Al8Pb (space group I4/mmm) by r2SCAN+rVV10 → formation energy from the elements 0.16 eV atom⁻¹